Simulation summary

With r²SCAN, we obtain for HfCuGeAs (space group P4/nmm) an ε′(633 nm) of 8.3 and an optical dielectric constant (imaginary part, 633 nm) of 17.
With r²SCAN, we obtain for Co8Rh2Pt (space group #12) a (ρλ)_max (worst transport axis) of 10.2 ×10⁻¹⁶ Ω m² and a transport spin polarisation of 34 %.
Calculations on NbV2W3Mo6 (space group #65) with r²SCAN yield a heat of formation of -0.06 eV/atom.
With r²SCAN+rVV10, we obtain for VS2 (space group #160) a main component Vzz of the EFG tensor at V of -5.95 ×10²¹ V/m², a V quadrupolar asymmetry parameter ηQ of 0.00, a V quadrupolar coupling constant CQ (absolute value) of 7.49 MHz and a highest V NQR frequency of 1.60 MHz.
Calculations on YZr2Zn9 (space group #166) with r²SCAN yield a mean net atomic charge of Y from Bader analysis of 1.61 e, a mean net atomic charge of Zr from Bader analysis of 1.20 e and a mean net atomic charge of Zn from Bader analysis of -0.45 e.
Calculations on Rb2PaNp3O12 (space group #1) with r²SCAN yield an electron effective mass along [111] of 2.2 mₑ.
With r²SCAN with spin–orbit coupling, we obtain for FeRuTe4 (space group #10) a valence-band spin splitting of 0.00 meV, a linear-in-k valence-band spin-splitting parameter of 0.00 eV Å, a spin splitting ΔCB of 0.00 meV and a spin-splitting parameter α of the conduction band of 0.00 eV Å.
With r²SCAN, we obtain for YPdGa (space group P-6m2) an unscreened Drude ħω_p of 5.23 eV, a minimum unscreened ħω_p over polarizations of 4.95 eV, a lowest plasmon energy of 12.92 eV, a plasmonic quality factor −ε1/ε2 at 633 nm of 0.76, an αs (opaque sample) of 35 % and a daylight transmittance of a 10 nm film of 38 %.
With r²SCAN+U+rVV10, we obtain for In4CrBr7 (space group #12) a plasma frequency ωp of 1.53 eV, an rms electron group velocity at EF of 3.22 ×10⁵ m/s, an electrical resistivity times electron MFP of 83.7 ×10⁻¹⁶ Ω m², a minimum unscreened plasma frequency of 0.50 eV, a ħω_p (max) of 2.48 eV and a ρλ product along the best axis of 35.5 ×10⁻¹⁶ Ω m².
Calculations on Fe2RuIr6 (space group #2) with r²SCAN yield an elastic stiffness C11 of 521 GPa, an elastic stiffness C12 of 200 GPa, an elastic stiffness C13 of 178 GPa, an elastic stiffness C22 of 534 GPa, an elastic stiffness C23 of 196 GPa and an elastic stiffness C33 of 546 GPa.
Calculations on Mn4Ta2O9 (space group #165) with r²SCAN+U yield an occupation n_3d per Mn atom of 5.2, a mean energy of the filled manganese 3d states measured from the valence band edge of -2.35 eV, an occupation n_5d per Ta atom of 2.4, a mean energy of the filled tantalum 5d states measured from the valence band edge of -4.98 eV, an occupation n_2p per O atom of 5.1 and a mean energy of the filled oxygen 2p states measured from the valence band edge of -3.78 eV.
With r²SCAN, we obtain for Zr2Zn2Ga (space group Cmmm) an unscreened Drude ħω_p of 3.33 eV, a minimum unscreened ħω_p over polarizations of 3.00 eV, a lowest plasmon energy of 15.92 eV, an αs (opaque sample) of 46 %, a daylight transmittance of a 10 nm film of 26 % and a bandwidth of hyperbolic dispersion of 0.00 eV.
Calculations on Ba2PbB6O12 (space group R-3) with r²SCAN yield an occupation n_2p per B atom of 1.1, a mean energy of the filled boron 2p states measured from the valence band edge of -5.61 eV, an occupation n_2p per O atom of 5.0 and a mean energy of the filled oxygen 2p states measured from the valence band edge of -3.59 eV.
With r²SCAN, we obtain for LaPtSn3 (space group #65) a density of states at the Fermi level of 0.26 per eV per atom.
With r²SCAN+U, we obtain for Lu2MgFeO6 (space group #2) a distance between the nearest iron and oxygen atoms of 1.81 Å, a distance between the nearest magnesium and oxygen atoms of 1.96 Å and a distance between the nearest lutetium and oxygen atoms of 2.18 Å.
With r²SCAN, we obtain for Ag2ThF6 (space group #71) a computed lowest direct bandgap of 2.73 eV and a computed Eg (with SOC) of 2.64 eV.